Compound  Case  Theory  Remark  Transition level ε(2-/0) measured down from the CBM [eV]  Transition level ε(1-/0) measured down from the CBM [eV]  Transition level ε(2-/1-) measured down from the CBM [eV]
molecular O2 interstitial defect in a-InGaZnO4 cooled at a rate of 270 K ps⁻¹  sites beside voids, averaged  DD-PBE0  a learned potential made the glass; not checked against measurements, and a related check on crystals missed  0.99  1.19  0.76